Calculated properties

Crystal & Case & Method & Remark & Saddle-point energy relative to the isolated reactants [eV] \\
\hline
amorphous Al2O3 with 7.2 OH per nm² & reaction GaCl3 → GaCl2* + Cl*, 1.11 nm² cell & ωB97M-V//r2SCAN+rVV10 & r2SCAN+rVV10 missed its lab check on barriers; a higher saddle may lie on the way; one patch of a glass that a learned potential made; other bonds change too; the slab has a lower form & -1.89 \\